DFT (r2SCAN) gives PtNiLa2P2 in P-6m2 a plasma energy of 2.8 eV, a root mean square Fermi speed of 0.45 ×10⁶ m/s, a coupling weighted logarithmic mean phonon energy of 13 meV, a coupling weighted root mean square phonon energy of 18 meV, a lambda times mean square phonon energy of 98 meV² and a phonon energy below which half of lambda lies of 13 meV.
DFT (r2SCAN) gives Zn5Dy in P6/mmm a plasma energy of 5.3 eV, a root mean square Fermi speed of 0.79 ×10⁶ m/s, a states of both spins at Fermi level of 0.29 per eV per atom, an electron phonon coupling lambda of 0.43, a transport electron phonon coupling of 0.43 and a phonon energy below which half of the transport coupling lies of 11 meV.
DFT (r2SCAN) predicts that NbTi3N4 in Pm-3m has a plasma energy of 8.4 eV, a root mean square Fermi speed of 0.78 ×10⁶ m/s, a coupling weighted logarithmic mean phonon energy of 25 meV, a coupling weighted root mean square phonon energy of 33 meV, a lambda times mean square phonon energy of 1300 meV² and a phonon energy below which half of lambda lies of 22 meV.
DFT (r2SCAN) gives Ir3VY2 in R-3m a plasma energy of 4.6 eV, a root mean square Fermi speed of 0.51 ×10⁶ m/s, a states of both spins at Fermi level of 0.56 per eV per atom, an electron phonon coupling lambda of 0.32, a transport electron phonon coupling of 0.32 and a phonon energy below which half of the transport coupling lies of 17 meV.